Simulation summary

ordered AgGaS<sub>1.5</sub>Se<sub>0.5</sub> [R3m] / rev-vdW-DF2 / average volume per atom: 23.9 Å³/atom
CoIr3 [Pm-3m], +2.4% biaxial strain in the (001) plane, other dimensions held / PBEsol / near-Fermi-level density of states (DOS, window half-width ≈ 0.2 eV): 1.538 states/eV per atom / average v<sub>F</sub>: 3.758 10⁵ m/s / total energy per atom referenced to zero strain: 36.21 meV atom⁻¹ / half-trace of the in-plane stress tensor (compression negative): 17.27 GPa